DFT results

Ba2MgAl2 (space group C2/m) by r²SCAN => real part of the relative permittivity at 633 nm 0.76, optical dielectric constant (imaginary part, 633 nm) 17
Sr2AgAu4Al3 intermetallic (space group P-4m2) by r²SCAN => real part of the relative permittivity at 633 nm -15, optical dielectric constant (imaginary part, 633 nm) 12
La2PtAl3 intermetallic (space group P6_3/mmc) by r²SCAN => real part of the relative permittivity at 633 nm 1.7, optical dielectric constant (imaginary part, 633 nm) 25
MnAu3Zn2 intermetallic (space group P4/mmm) by r²SCAN => real part of the relative permittivity at 633 nm -12, optical dielectric constant (imaginary part, 633 nm) 9.4